* Os5Re4B (#187): r²SCAN, quasi-harmonic to first order mean linear thermal expansion coefficient at 300 K from r2SCAN 4.7 10⁻⁶/K, mean αL (r²SCAN, 300–1000 K) 5.0 10⁻⁶/K, average Grüneisen parameter at 300 K (r2SCAN) 2.01, constant-volume thermal pressure coefficient at 300 K from the r2SCAN functional 5.65 MPa/K
* Na5Nd3Bi2O10 (P-1): r²SCAN+rVV10, quasi-harmonic to first order mean linear thermal expansion coefficient at 300 K from r2SCAN 8.3 10⁻⁶/K, mean αL (r²SCAN, 300–1000 K) 8.8 10⁻⁶/K, average Grüneisen parameter at 300 K (r2SCAN) 0.58, constant-volume thermal pressure coefficient at 300 K from the r2SCAN functional 1.37 MPa/K
* Be19B2C9 (#186): r²SCAN, quasi-harmonic to first order mean linear thermal expansion coefficient at 300 K from r2SCAN 7.1 10⁻⁶/K, mean αL (r²SCAN, 300–1000 K) 10.9 10⁻⁶/K, average Grüneisen parameter at 300 K (r2SCAN) 1.32, constant-volume thermal pressure coefficient at 300 K from the r2SCAN functional 4.16 MPa/K
* Al2Ge2O7 (#2): r²SCAN, quasi-harmonic to first order mean linear thermal expansion coefficient at 300 K from r2SCAN 5.7 10⁻⁶/K, mean αL (r²SCAN, 300–1000 K) 7.5 10⁻⁶/K, average Grüneisen parameter at 300 K (r2SCAN) 1.27, constant-volume thermal pressure coefficient at 300 K from the r2SCAN functional 3.84 MPa/K
* calcium selenate (#88): r²SCAN, quasi-harmonic to first order mean linear thermal expansion coefficient at 300 K from r2SCAN 14.2 10⁻⁶/K, mean αL (r²SCAN, 300–1000 K) 15.7 10⁻⁶/K, average Grüneisen parameter at 300 K (r2SCAN) 1.45, constant-volume thermal pressure coefficient at 300 K from the r2SCAN functional 3.53 MPa/K
* Cu4PdO5 (P42/m): r²SCAN, quasi-harmonic to first order mean linear thermal expansion coefficient at 300 K from r2SCAN 5.3 10⁻⁶/K, mean αL (r²SCAN, 300–1000 K) 6.8 10⁻⁶/K, average Grüneisen parameter at 300 K (r2SCAN) 0.86, constant-volume thermal pressure coefficient at 300 K from the r2SCAN functional 2.51 MPa/K, coefficient of thermal expansion αa in the a direction at 300 K calculated with r2SCAN 6.2 10⁻⁶/K, linear thermal expansion coefficient along the b axis at 300 K (r2SCAN) 6.2 10⁻⁶/K
* AlNbTi4 (#11): r²SCAN, quasi-harmonic to first order mean linear thermal expansion coefficient at 300 K from r2SCAN 8.1 10⁻⁶/K, mean αL (r²SCAN, 300–1000 K) 8.6 10⁻⁶/K, average Grüneisen parameter at 300 K (r2SCAN) 1.24, constant-volume thermal pressure coefficient at 300 K from the r2SCAN functional 2.85 MPa/K
* WBeN2 (#160): r²SCAN, quasi-harmonic to first order mean linear thermal expansion coefficient at 300 K from r2SCAN 4.9 10⁻⁶/K, mean αL (r²SCAN, 300–1000 K) 6.6 10⁻⁶/K, average Grüneisen parameter at 300 K (r2SCAN) 1.48, constant-volume thermal pressure coefficient at 300 K from the r2SCAN functional 4.35 MPa/K